{"formula": "SrZn₂Sn₂(010) surface", "sg": "P2₁/m", "case": "4.5 Å film", "xc": "r²SCAN", "mean nearest-neighbour (NN) spacing [Å]": 2.792, "distance between the top and bottom atomic planes of the slab [Å]": 2.659, "shortest interatomic distance [Å]": 2.653}
{"formula": "Pt₂Au", "case": "(0001)-oriented slab, about 14 Å thick ({111} on the underlying cubic axes), with Ir for the outermost Pt", "xc": "PBEsol", "mean nearest-neighbour (NN) spacing [Å]": 2.784, "vertical height h between the lowest and highest atoms [Å]": 11.56, "distance from a substituent to the closest unsubstituted atom of the slab [Å]": 2.809}
{"formula": "Mg₂Cd₂S₃Te(11-20) surface", "sg": "P3m1", "case": "10.5 Å film", "xc": "HSE06", "mean nearest-neighbour (NN) spacing [Å]": 2.490, "distance between the top and bottom atomic planes of the slab [Å]": 9.778, "shortest interatomic distance [Å]": 2.343}
{"formula": "MgZr2", "case": "(10-11) film, about 14 Å thick, with Cd for the outermost Mg", "xc": "PBEsol", "mean nearest-neighbour (NN) spacing [Å]": 3.030, "vertical height h between the lowest and highest atoms [Å]": 11.38, "distance from a substituent to the closest unsubstituted atom of the slab [Å]": 3.108}
{"formula": "RbO₈(100) surface", "sg": "C2/m", "case": "14.0 Å film", "xc": "PBEsol", "mean nearest-neighbour (NN) spacing [Å]": 1.418, "distance between the top and bottom atomic planes of the slab [Å]": 14.26, "shortest interatomic distance [Å]": 1.220}
{"formula": "Sc₄SiPS₂(100) surface", "sg": "I-4m2", "case": "10.5 Å film", "xc": "r²SCAN", "mean nearest-neighbour (NN) spacing [Å]": 2.590, "distance between the top and bottom atomic planes of the slab [Å]": 8.373, "shortest interatomic distance [Å]": 2.522}
{"formula": "LuVO₃(100) surface", "sg": "Pnma", "case": "11.1 Å film", "xc": "HSE06", "mean nearest-neighbour (NN) spacing [Å]": 1.996, "distance between the top and bottom atomic planes of the slab [Å]": 10.10, "shortest interatomic distance [Å]": 1.868}
{"formula": "NbNi₈(100) surface", "sg": "I4/mmm", "case": "11.2 Å film", "xc": "PBEsol", "mean nearest-neighbour (NN) spacing [Å]": 2.432, "distance between the top and bottom atomic planes of the slab [Å]": 9.882, "shortest interatomic distance [Å]": 2.344}
{"formula": "RbAg2Cl3", "case": "(010) film, about 8 Å thick (on the ordered crystal's own axes), with Au for the outermost Ag", "xc": "PBEsol", "mean nearest-neighbour (NN) spacing [Å]": 2.631, "vertical height h between the lowest and highest atoms [Å]": 5.960, "distance from a substituent to the closest unsubstituted atom of the slab [Å]": 2.470}
{"formula": "CuIn₃(010) surface", "sg": "P2₁/m", "case": "7.9 Å film", "xc": "r²SCAN", "mean nearest-neighbour (NN) spacing [Å]": 2.682, "distance between the top and bottom atomic planes of the slab [Å]": 6.038, "shortest interatomic distance [Å]": 2.652}
{"formula": "MgIr₂In(110) surface", "sg": "Fm-3m", "case": "11.1 Å film", "xc": "r²SCAN", "mean nearest-neighbour (NN) spacing [Å]": 2.686, "distance between the top and bottom atomic planes of the slab [Å]": 9.377, "shortest interatomic distance [Å]": 2.605}
{"formula": "La₂Pd₄InAl(10-10) surface", "sg": "P-3m1", "case": "3.9 Å film", "xc": "r²SCAN", "mean nearest-neighbour (NN) spacing [Å]": 2.660, "distance between the top and bottom atomic planes of the slab [Å]": 2.607, "shortest interatomic distance [Å]": 2.650}
{"formula": "V₂Sn₂S₅Se₃", "sg": "Cm", "case": "freestanding sheet, 1 layer", "xc": "r²SCAN+D3(BJ)", "mean nearest-neighbour (NN) spacing [Å]": 2.454, "vertical height h between the lowest and highest atoms [Å]": 2.970, "a [Å]": 3.506, "b-axis lattice constant [Å]": 12.71}
{"formula": "Rb(001) surface", "sg": "I4/mmm", "case": "10.7 Å film", "xc": "r²SCAN", "mean nearest-neighbour (NN) spacing [Å]": 4.983, "distance between the top and bottom atomic planes of the slab [Å]": 8.416, "shortest interatomic distance [Å]": 4.941}
{"formula": "La₂AlSi(100) surface", "sg": "P2₁/m", "case": "5.8 Å film", "xc": "r²SCAN", "mean nearest-neighbour (NN) spacing [Å]": 2.852, "distance between the top and bottom atomic planes of the slab [Å]": 3.534, "shortest interatomic distance [Å]": 2.598}
{"formula": "La3NTeSe", "sg": "P21/m", "case": "(110) surface, 11.4 Å film", "xc": "r²SCAN", "mean nearest-neighbour (NN) spacing [Å]": 2.641, "distance between the top and bottom atomic planes of the slab [Å]": 10.97, "shortest interatomic distance [Å]": 2.112}
{"formula": "PtNi₂", "case": "(010)-oriented slab, about 11 Å thick, with Pd for the outermost Ni", "xc": "PBEsol", "mean nearest-neighbour (NN) spacing [Å]": 2.533, "vertical height h between the lowest and highest atoms [Å]": 9.365, "distance from a substituent to the closest unsubstituted atom of the slab [Å]": 2.575}
{"formula": "HgSe", "sg": "Pmmn", "case": "(001) surface, 6.4 Å film", "xc": "PBEsol", "mean nearest-neighbour (NN) spacing [Å]": 2.508, "distance between the top and bottom atomic planes of the slab [Å]": 3.530, "shortest interatomic distance [Å]": 2.489}
{"formula": "Sc₃RhAl₃Si₂(10-10) surface", "sg": "P-62m", "case": "11.4 Å film", "xc": "r²SCAN", "mean nearest-neighbour (NN) spacing [Å]": 2.613, "distance between the top and bottom atomic planes of the slab [Å]": 10.20, "shortest interatomic distance [Å]": 2.535}
{"formula": "SrBiSe₂F", "sg": "P4/nmm", "case": "freestanding sheet, 2 layers", "xc": "HSE06+D3", "mean nearest-neighbour (NN) spacing [Å]": 2.633, "vertical height h between the lowest and highest atoms [Å]": 26.36, "average spacing between adjacent layers [Å]": 14.69}
{"formula": "B2 ScZn(110) surface", "sg": "Pm-3m", "case": "7.0 Å film", "xc": "r²SCAN", "mean nearest-neighbour (NN) spacing [Å]": 2.860, "distance between the top and bottom atomic planes of the slab [Å]": 4.717, "shortest interatomic distance [Å]": 2.833}
{"formula": "Mg5Pt6Al", "sg": "Immm", "case": "(001) surface, 12.4 Å film", "xc": "r²SCAN", "mean nearest-neighbour (NN) spacing [Å]": 2.645, "distance between the top and bottom atomic planes of the slab [Å]": 11.09, "shortest interatomic distance [Å]": 2.526}
{"formula": "ThIrBi(110) surface", "sg": "F-43m", "case": "7.2 Å film", "xc": "r²SCAN", "mean nearest-neighbour (NN) spacing [Å]": 2.847, "distance between the top and bottom atomic planes of the slab [Å]": 5.170, "shortest interatomic distance [Å]": 2.706}
{"formula": "HfV2Ga4", "sg": "I4/mmm", "case": "(101) surface, 4.0 Å film", "xc": "r²SCAN", "mean nearest-neighbour (NN) spacing [Å]": 2.491, "distance between the top and bottom atomic planes of the slab [Å]": 2.441, "shortest interatomic distance [Å]": 2.158}